Simulation summary

Within CHGNet 0.3.0 (machine-learned potential), PtNiSi2 (Pmn21) (+3% uniaxial strain along [010], other dimensions held) is found to have a ΔE vs. the undeformed cell of 7.619 meV/atom and an axial stress under uniaxial loading (tensile positive) of 5.755 GPa.

HgMnTe2 (No. 160) was studied in DFT-PBE (remark: not the ground state), where its atomic volume equals 34.2 Å³/atom.

Within LAK, Pb2TiTaO6 (No. 225) (under an applied pressure of 4 GPa) is found to have a DOS within ~0.2 eV of EF of 0.319 states/eV per atom.

A two-dimensional structure of ordered In0.5Ga0.5S (uniaxially strained by +1% along a shortest lattice vector) was studied in DFT-PBE (remark: doubtful), where its shortest Ga nearest-neighbour distance equals 2.335 Å.

Within DFT-PBE, K2TaNbO6 (P4/mmm) (-1.2% uniaxial strain along [001]) is found to have a lowest zone-centre optic mode frequency (negative when imaginary) of -223.7 cm⁻¹.

Within DFT-PBEsol, InGa2As2Sb (No. 44) is found to have a maximum first-shell Sb–neighbour separation r_max of 2.762 Å.

Within PET-OMAD-S (machine-learned potential), VMo2TaC4 (No. 160) (-3% (10-10) biaxial strain) is found to have a ΔE vs. the undeformed cell of 30.74 meV/atom and an avg. in-plane stress (+ = tension) of -16.78 GPa.

ordered Hf0.25Zr0.25Ti0.5O2 (No. 21) (ε = +3.6% along [001], all other strain components zero) was studied in DFT-PBEsol, where its ΔE vs. the undeformed cell equals 13.34 meV/atom and its axial stress under uniaxial loading (tensile positive) equals 9.374 GPa.

Within DFT-PBE, zinc selenate (No. 13) is found to have a CBM effective mass of 0.22 m_0.

Within MACE-MPA-0 (machine-learned potential), tantalum monoarsenide (No. 186) is found to have a total energy with respect to the I41md structure of 587.3 meV/atom.

Within DFT (LDA), MnSnBi (No. 69) is found to have a formation energy per atom of 0.22 eV per atom.

CaSnO2 (No. 160) was studied in PW91, where its calculated lowest direct band-gap energy E_dir equals 2.369 eV.

iron monosilicide (No. 194) (NiAs-type before relaxation) was studied in DFT (LDA), where its DOS within ~0.2 eV of EF equals 0.732 states/eV per atom, its mean Fermi speed equals 3.709 10⁵ m/s, its electron spin polarization in an energy window around EF equals -18.89 % and its largest atomic spin magnetic moment equals 0.961 μ_B.

Within DFT-r2SCAN, HfPtGe2 (No. 31) (+2% (001) biaxial strain) is found to have a calculated electronic band gap of 0.00 eV.

TaWSSe3 (No. 156) (+1.5% (0001) biaxial strain) was studied in optB88-vdW, where its DOS within ~0.2 eV of EF equals 0.439 states/eV per atom, its ΔE vs. the undeformed cell equals 6.552 meV/atom and its avg. in-plane stress (+ = tension) equals 3.192 GPa.

Within DFT-PBE, Cr6Cu2CN (No. 225) is found to have an atomic volume of 11.0 Å³/atom.

A sheet of MgCdCl4 (-1% uniaxial strain in its plane, at right angles to a shortest lattice vector) was studied in HSE06@PBE, where its calculated lowest direct band-gap energy E_dir equals 5.803 eV.

Within rev-vdW-DF2, ordered Sn0.5Ge0.5Se (No. 26) (-0.5% (001) biaxial strain) is found to have a maximum first-shell Sn–neighbour separation r_max of 2.846 Å and an εzz (z normal to the (001) plane) of 0.212 %.

ScRe2SiC (No. 63) (lattice parameters set to YRe2SiC values) was studied in DFT-PBEsol, where its DOS within ~0.2 eV of EF equals 0.476 states/eV per atom.

Within DFT-PBEsol, YSc4N5 (No. 166) (+1.6% (10-10) biaxial strain) is found to have a ΔE vs. the undeformed cell of 7.946 meV/atom and an avg. in-plane stress (+ = tension) of 6.880 GPa.

Pt3Cd3Ga2 (No. 25) was studied in DFT-PBEsol, where its theoretical density equals 13.06 g/cc, its nearest-neighbor distance averaged over all atoms equals 2.729 Å, its unit cell dimension a equals 4.311 Å, its cell parameter along the b axis equals 5.800 Å, its cell length c equals 5.399 Å and its average Ga-site bond length (12 nearest neighbors) equals 2.889 Å.

rutile SnO2 (P42/mnm) (+2% uniaxial strain along [001]) was studied in DFT (LDA), where its lowest zone-centre optic mode frequency (negative when imaginary) equals 58.32 cm⁻¹.

ordered InSe0.5S0.5 (No. 31) (-0.8% (001) biaxial strain) was studied in HSE06@PBE, where its calculated lowest direct band-gap energy E_dir equals 2.206 eV.

Ti2CSn MAX phase (P63/mmc) was studied in DFT-PBEsol, where its formation energy per atom equals -0.83 eV per atom.